We ran r2SCAN+rVV10 on the band of the Ge-H stretch of GeH bonded to two Ge (one mode per cell) at the reacting site after the step GeH3* → GeH* + H2(g) (at two bonded surface atoms (Ge-GeH3 and Ge-H)) on otherwise hydrogen-covered silicon (110) face (simulation cell of 1.3 nm²) (remark: not checked against measurements; this method's intensities are noisy on Si and Ge, and weak ones by twofold or more; the product may have lower forms) and found that its infrared intensity per cell for polarization perpendicular to the surface is 1.0 km/mol.
We ran r²SCAN on a C_N center in 2H-AlN (spin-polarized, total moment 0 μB at charge state +3 and 1 μB at charge state +2) (remark: one charge is never the lowest (negative U); the spin is unsure; one charge would lose its carrier to a band; such values missed their lab check) and found that its Franck–Condon shift d_FC in charge state +3, from the geometry of charge state +2 is 1.00 eV, its Huang–Rhys factor in charge state +3, starting from the geometry of charge state +2 is 19, its effective vibrational quantum ħΩ at charge +3 along the generalized coordinate Q between charge states +3 and +2 is 47 meV, its Franck–Condon shift d_FC in charge state +2, from the geometry of charge state +3 is 1.33 eV, its Huang–Rhys factor in charge state +2, starting from the geometry of charge state +3 is 26 and its effective vibrational quantum ħΩ at charge +2 along the generalized coordinate Q between charge states +3 and +2 is 47 meV.
We ran r2SCAN with semicore states on an O atom (bonded to 3 In and 1 Zn at 2.07 to 2.25 Å) in amorphous In-Ga-Zn oxide (In:Ga:Zn = 4:1:1) (defect-free, quenched sample 2) (remark: such values missed their lab check; a learned potential made the glass; the sign means little, as η is near 1) and found that its ¹⁷O NMR quadrupolar coupling parameter C_Q is 2.49 MHz.
We ran r2SCAN+rVV10 on HBr-adsorbed a-InGaZnO₄ (6.0 HBr/nm², initially bare surface) (cell area 1.16 nm²) (remark: a rebuilt layer, which a real surface needn't reach; one patch of a glass that a learned potential made) and found that its mean QTAIM (Bader) atomic charge of added Br bonded to 1 Ga is -0.52 e and its mean bonded Br-Ga interatomic distance, added Br attached to 1 Ga is 2.304 Å.
When the reaction Si-O + H2O → Si-OH + H-O of one molecule with one Si-O bond in a-Si₄O₅N₂ (single typical site: bond length 1.62 Å, Si under attack with 3 O and 1 N neighbors, departing O with 2 Si neighbors and a bond angle of 124°) is calculated with rev-vdW-DF2 on r2SCAN+rVV10 geometries (remark: barely checked against measurements; a learned potential made the glass; probably about 0.2 eV too low, to judge by coupled cluster on molecules; the attacked bond doesn't fully break; a higher saddle may lie on the way), the TS energy (relative to the isolated molecule and bare glass) is 1.31 eV and the activation energy E_a from the lowest-energy pre-reaction state at the bond is 1.77 eV.
When an O atom (neighbours Zn at 1.93 Å (which has 4 O), Zn at 1.96 Å (5 O), In at 2.01 Å (5 O), Zn at 2.07 Å (5 O)) in indium zinc oxide (amorphous, 2 In per 1 Zn) (non-defective cell, melt-quench realization 2) is calculated with r²SCAN (remark: not checked against measurements; a learned potential made the glass), the initial-state O 1s core-level binding energy shift relative to the O average in the defect-free film is -0.27 eV.
We ran rev-vdW-DF2 on inward diffusion of N at the Ta(110) surface (1.6 N atoms/nm², from its most stable site up to 2.15 Å deep to that 2.15 to 4.3 Å deep) and found that its energy barrier for the entire pathway, neglecting zero-point vibrational energy is 1.58 eV, its zero-point energy (ZPE) contribution to the activation barrier is -0.03 eV and its attempt frequency ν_0 (T = 300 °C) is 8.4e+12 s⁻¹.
We ran RPBE ΔSCF on r2SCAN+rVV10 geometries on a Ge atom (bonded to 4 F, and to Cu of the surface) of intact adsorbed GeF4 on pristine Cu(111) (adsorption density 1.14 nm⁻²) (remark: its lab check passed, but had no case like this; a 3p hole stands in for the 3d one; at best metastable, as a reacted form is lower) and found that its Ge 3d5/2 binding energy (referenced to the Fermi level, calibrated to one measured line) is 30.09 eV.
When In on Si's site in free-standing monolayer MoSi2N4 is calculated with dielectric-dependent range-separated hybrid r2SCAN (remark: an unsure charge correction; such values missed their lab check), the double acceptor level (-2/-1) above E_v is 3.02 eV, the double acceptor level (-2/-1) below E_c is -0.17 eV and the defect level ε(-1/-2) with respect to the vacuum level is -3.01 eV.
We ran r2SCAN+rVV10 on tetragonal (P42/nmc) ZrO2 with Si on 6.25% of the cation sites (clamped to the polar phase's (001) plane at 0% biaxial strain, in its own lowest orientation, one quasi-random Zr30Si2O64 cell) (remark: not checked against measurements; the tetragonal cell is distorted, and is tetragonal only on average) and found that its direction-averaged optical permittivity is 4.92.
We ran transition-state theory on ωB97M-V//r2SCAN+rVV10 (no better than guessing on published processes) on the initial uptake of HfCl4 after the inhibitor trimethoxy(propyl)silane (100 Pa; a full layer wherever it stays) on Si(100)-(2×1), with one H on each dimer atom versus amorphous SiO2 with 4.1 OH per nm² (precursor at 10 Pa) (remark: r2SCAN+rVV10 missed its lab check on sticking probabilities; first steps on ideal surfaces, not a film's selectivity; one patch of a glass that a learned potential made; the limits are for a further step that takes 1 s or no time; the slab has a lower form; this approach missed its lab check on selectivity) and found that its lower bound on log10 of the uptake rate on hydrogen-terminated silicon relative to SiO₂ at 150 °C is -20.3, its lower bound on log10 of the uptake rate on hydrogen-terminated silicon relative to SiO₂ at 250 °C is -17.3, its lower bound on log10 of the uptake rate on hydrogen-terminated silicon relative to SiO₂ at 350 °C is -15.1, its upper-bound log10 relative uptake rate on H-passivated Si with respect to SiO₂ at 150 °C is -13.4, its upper-bound log10 relative uptake rate on H-passivated Si with respect to SiO₂ at 250 °C is -11.7 and its upper-bound log10 relative uptake rate on H-passivated Si with respect to SiO₂ at 350 °C is -10.5.
When the etch step F(g) → F (on its neighbour Si), with the surface's Si-Si parted (the first reaction of F• near the Ge-Si dimer bond of (*Ge)2(*SiF)GeF) on Si₀.₅Ge₀.₅(100) (2×1) reconstruction with one F on each atom of the dimers (cell area 1.22 nm²) is calculated with RPBE//r2SCAN+rVV10 (remark: r2SCAN+rVV10 missed its lab check on barriers; a barrierless path may exist; a lower path may exist; another bond may react more easily; its electronic state is in doubt; one random arrangement of the alloy; semilocal DFT tends to lower or remove radicals' barriers; the etchant has already bound at the start; the saddle may be that of another motion), the energy barrier from the start of the reaction path is 0.29 eV and the ΔE_TS (relative to the separated reactants) is -2.67 eV.
We ran PBEsol on a 3-atom Au cluster on Ru(0001) (unreacted with the surface) (remark: the same calculation in r2SCAN+rVV10 missed its lab check) and found that its energy of the heaped or upright form less the flat-lying form is 1.13 eV.
We ran r²SCAN on an O atom (bonded to 2 Ga and 1 Zn at 1.83 to 1.97 Å) in gallium zinc oxide (amorphous, 5 Ga per 1 Zn) (non-defective cell, melt-quench realization 2) (remark: such values missed their lab check; a learned potential made the glass) and found that its ¹⁷O NMR quadrupolar coupling parameter C_Q is 5.46 MHz and its η_Q is 0.66.
When atomic H adsorbed on fluorinated monoclinic HfO2(-111), with 18.3 F per nm² (coverage 0.76 per nm²) is calculated with RPBE-D3//r2SCAN+rVV10 (remark: not checked against measurements; the surface is metastable, as it has a lower form; a bond of the surface opens), the adsorption energy (negative if bound) is -0.70 eV and the adsorption energy per half H₂ molecule consumed, free H₂ as reference is 1.59 eV.
We ran r2SCAN+rVV10 on the etch step (*NH)3SiF + H(g) → (*NH)2SiF• + *NH2 (H• breaking the Si-N back bond, from the N side; NH in place of three of the site's O neighbours) on α-cristobalite SiO₂(101) with 4.9 ≡Si-OH per nm² (one OH per surface Si bearing it) (cell area 1.63 nm²) (remark: not checked against measurements) and found that its adsorption energy before reaction (negative if bound) is -0.07 eV and its reaction energy with the separated reactants as the zero of energy is 0.20 eV.
When the ligand exchange reaction [In(H₂O)₆]³⁺ + H₃SiO₄⁻ → [In(H₃SiO₄)(H₂O)₅]²⁺ + H₂O in water (ligand, in any protonation state: silicate) is calculated with ωB97M-V/SMD//B3LYP-D4 with 12 explicit outer waters (remark: this method missed its lab check; the method's mean absolute error on like measurements is 1.8 log units), the log₁₀ K_bind (25 °C) is 6.2 and the standard Gibbs free energy change for the reaction at 25 °C is -35.2 kJ/mol.
When the gas-phase dissociative electron attachment e⁻ + CoOF2 → CoF2 + O⁻ is calculated with PBE0-D3(BJ)//ωB97X-D3(BJ) (remark: not checked against measurements), the thermochemical threshold E_th(0 K) is 0.31 eV.
When an In atom (bonded to 6 O; 3.79 Å from the defect) at interstitial H (charge -1; as a hydroxyl; nearest metals In at 2.6 Å, In at 2.7 Å, In at 2.7 Å, In at 2.8 Å and In at 2.9 Å) in amorphous In-Ga-Zn-O (In:Ga:Zn = 10:1:1) is calculated with r²SCAN (remark: not checked against measurements; a learned potential made the glass; it may ionize in a larger cell; metals trap two of the electrons, and in HSE06 such forms are almost never as stable as charge +1; without the cell's charged background, about 0.2 eV higher per unit of positive charge; with the core hole its sign may differ), the initial-state In 1s core-level binding energy shift relative to the In average in the defect-free film is 0.10 eV and the ΔE_B(In 1s, initial state) with respect to the same site in the defect-free cell is 0.08 eV.
When polar orthorhombic (Pca21) ZrO2 with Y on 12.5% of the cation sites and W on 6.25% of the cation sites (stress-free, one quasi-random Zr26Y4W2O64 cell) is calculated with HSE06, the average low-frequency dielectric constant at constant strain is 26.4, the static dielectric tensor component ε_11 at fixed strain, with 1 along the long axis a is 21.1, the static dielectric tensor component ε_22 at constant strain is 29.6 and the static relative permittivity ε_r along the polar c-axis at constant strain is 28.5.
We ran HSE06 on a Nᵢ center in alpha-Al₂O₃ in R3̄c, #167 (charge +1, spin 1, about C1 symmetry, nucleus: O with 1 N at 1.26 Å and 2 Al at 1.86 to 2.16 Å, 1.26 Å from the atom with the most spin) (remark: a lower, rearranged state exists; the ground state is unsure) and found that its atomic p spin population ρ_p (PAW sphere) is 0.462 electrons.
When the gas-phase dissociative ionization e⁻ + C6F14 → n-C4F9⁺ + C2F5 + 2 e⁻ (parent molecule: perfluorohexane) is calculated with B2GP-PLYP-D3(BJ)//ωB97X-D3(BJ) (remark: this method's mean absolute error is over its lab check's limit), the thermochemical threshold E_th(0 K) is 12.54 eV.
We ran ωB97M-V//ωB97X-D3(BJ) on the gas-phase dissociation SiH2(nPr)⁻ → SiH2⁻ + nPr (remark: not checked against measurements) and found that its energy of dissociation at 0 K is 2.82 eV.
We ran r²SCAN on an O atom (bonded to 2 In and 2 Zn; 2.70 Å from the defect) at an O vacancy (charge 0; the missing O was bonded to 3 In and 1 Zn; nearest metals In at 2.0 Å, In at 2.0 Å, In at 2.7 Å, Zn at 2.7 Å and Zn at 2.9 Å) in indium zinc oxide (amorphous, 1 In per 3 Zn) (remark: not checked against measurements; a learned potential made the glass; it may ionize in a larger cell; with the core hole its sign may differ) and found that its initial-state O 1s core-level binding energy shift relative to the O average in the defect-free film is 0.38 eV and its ΔE_B(O 1s, initial state) with respect to the same site in the defect-free cell is 0.21 eV.